DFT results

## Fe₅In₂Si (space group Fmmm, #69)
PET-OMat-S (machine-learned potential) results
remark: not the ground state
G_VRH: 45.23 GPa
Young's modulus (Voigt–Reuss–Hill average): 120.1 GPa
maximum zone-centre phonon frequency ω_max of the modelled cell: 315.6 cm⁻¹
Poisson's ratio from the Hill-averaged bulk and shear moduli: 0.328
speed of sound (longitudinal, polycrystalline): 4.673 km s⁻¹
polycrystalline transverse sound velocity: 2.365 km s⁻¹

## Cd₂Hg₃S₂Te₃ (space group Imm2, #44), at p = 1.5 GPa
r2SCAN results
DOS near E_F (about ±0.2 eV): 0.340 states/eV per atom

## chalcopyrite zinc silicon diphosphide (space group I-42d, #122), (001) biaxial strain, ε = +0.8%
PET-OMat-S+D3(BJ) (machine-learned potential) results
energy difference ΔE with respect to the unstrained lattice: 1.117 meV atom⁻¹
average in-plane normal stress (+ tensile, − compressive): 1.153 GPa

## C₁₆H₁₀CdN₄O₂ (space group P-1, #2)
LDA results
remark: doubtful: it includes the strain energy of another functional's geometry
formation energy from the elements: -0.18 eV per atom

## C₁₈H₈N₄S₂ (space group C2/m, #12)
HSE06+D3(BJ) results
remark: doubtful
hole effective mass m_h* harmonically averaged over directions: 1.682 m_0

## FeIr₃ (space group Pm-3m, #221), uniaxial strain ε = -0.8% along [001]
BEEF-vdW results
calculated electronic band gap: 0.00 eV

## As₂S₂Se (space group R3m, #160)
r2SCAN+D3(BJ) results
volume: 21.0 Å³ per atom

## Heusler Co₂MnGa (space group Fm-3m, #225), uniaxial strain ε = -1.6% along [110]
PBEsol results
mass density: 9.065 g/cc
⟨d_NN⟩: 2.425 angstrom
shortest bond length from Ga to its first coordination sphere: 2.425 angstrom
maximum distance from Ga to its first-shell neighbors: 2.444 angstrom
mean lateral strain ε_lat: 0.525 %

## CrAsS₂ (space group C2/m, #12), using the CrSbS₂ cell parameters
PBEsol results
remark: doubtful: it relaxed to a cell whose proportions differ from the given one's by over 8%
DOS near E_F (about ±0.4 eV): 0.533 states/eV per atom
largest atomic spin magnetic moment: 2.638 μB

## δ-titanium(II) hydride, uniaxial strain ε = +2% along [110]
PBEsol results
remark: doubtful: the cells may differ in a second way, such as a distortion that only some of them made, so their differences needn't come from the stated change; without LO-TO splitting
highest optical phonon frequency at Γ: 1371 cm⁻¹

## CsRbCa₂Bi₂ (space group P4mm, #99)
r2SCAN results
conduction-band effective mass: 0.19 m_0

## K₂TaAlO₆ (space group P4/mmm, #123), P4/mmm atomic arrangement with 33% mixed pairs
r2SCAN results
mass density: 5.275 g/cc
⟨d_NN⟩: 2.091 angstrom

## MnCo (space group Cmmm)
MS-B86bl results
remark: not the ground state; doubtful
DOS near E_F (about ±0.2 eV): 0.564 states/eV per atom
spin polarisation in the vicinity of the Fermi level: 27.45 %
largest atomic spin magnetic moment: 2.789 μB

## C₃H₃BrO₂ (space group Cmc2₁, #36), at p = 4 GPa
HSE06+D3 results
calculated minimum direct band gap: 3.962 eV
median optical transition energy: 10.42 eV

## LaPt₂Ga₂ (space group P4/nmm, #129)
PBEsol results
volume: 19.0 Å³ per atom

## K₃Na₆SbAs₂O₁₂ (space group I222, #23)
M05-2X results
calculated electronic band gap: 8.12 eV

## BiSbTe₃ (space group C2/m, #12)
mBEEF results
remark: doubtful: it includes the strain energy of another functional's geometry
formation energy from the elements: -0.09 eV per atom

## AgInSn (space group C2/m)
PBEsol results
bulk modulus B: 59 GPa

## Fe₇Ni₃ (space group C2/m, #12), uniaxial strain ε = +2% along [001]
LDA results
DOS near E_F (about ±0.2 eV): 1.514 states/eV per atom
spin polarisation in the vicinity of the Fermi level: 5.99 %
largest atomic spin magnetic moment: 2.055 μB

## ZrTaSn₂S₈ (space group P2/m, #10), (100) plane strained biaxially by +2.4%, remaining dimensions unchanged
optB88-vdW results
DOS near E_F (about ±0.4 eV): 0.229 states/eV per atom

## ordered SrSe₀.₂₅Te₀.₇₅ (space group Cmmm, #65), uniaxial strain ε = -1.2% along [100]
MVS results
hole effective mass m_h* harmonically averaged over directions: 0.438 m_0

## Mn₂NiAl₃ (space group P4/mmm, #123)
PBEsol+DMFT results
largest paramagnetic-state d-shell local moment at long times: 2.194 μB
largest instantaneous d-electron local moment: 2.715 μB

## Zr₂HfS₂Se₄ (space group P3m1, #156), (0001) biaxial strain, ε = +0.75%
vdW-DF-cx results
calculated electronic band gap: 0.45 eV

## Hf₂Zr₂CN₃ (space group R-3m, #166)
LAK results
formation energy from the elements: -1.65 eV per atom

## TiFePtZn (space group F-43m, #216)
PBEsol results
mass density: 11.48 g/cc
⟨d_NN⟩: 2.577 angstrom
lattice parameter a: 5.950 angstrom
average nearest-neighbor distance at the 8-coordinate Fe site: 2.577 angstrom

## ZrSn₄S₄Se₆ (space group P3m1, #156)
PET-OMat-S+D3(BJ) (machine-learned potential) results
bulk modulus B: 30 GPa

## Ti2Mo2CN (space group Imm2), -1.5% biaxial strain in the (100) plane
PET-MAD-S 1.6 (machine-learned potential) results
volume: 12.2 Å³ per atom

## ordered AlAs₀.₇₅Sb₀.₂₅ (space group I-42m, #121)
PBEsol results
threshold energy for strong absorption (10 per micrometer): 2.313 eV
power reflection coefficient at 589 nm: 36.84 %
refractive index at a wavelength of 589 nm: 4.075
extinction coefficient κ (λ = 589 nm): 0.230
refractive index at a wavelength of 193 nm: 1.014
extinction coefficient κ (λ = 193 nm): 2.467

## CuB₂GeO₆ (space group R-3, #148)
PBEsol results
net magnetic moment μ: 0.10 μ_B/atom

## Ge₂BiSc₃Te₈ (space group Pm, #6), uniaxial strain ε = +0.5% along [010]
rev-vdW-DF2 results
volume: 30.1 Å³ per atom

## Rb₂NbI₆ (space group Fm-3m, #225)
rSCAN results
volume: 42.2 Å³ per atom

## Be₂CuScTe₄ (space group I-42m, #121)
r2SCAN results
volume: 26.5 Å³ per atom